Simulation summary

compound, space group, case, theory, remark, result
Ni5In, Cmmm, spins alternating (100) planes, GGA-PBEsol, doubtful, density of states within about 0.4 eV of the Fermi level 1.653 states/eV per atom; largest spin moment on one atom 0.000 μB; spin polarisation near the Fermi level -29.46 %
Ti2Ir2In, P4/mbm, -, SCAN, -, density of states within about 0.2 eV of the Fermi level 0.627 states/eV per atom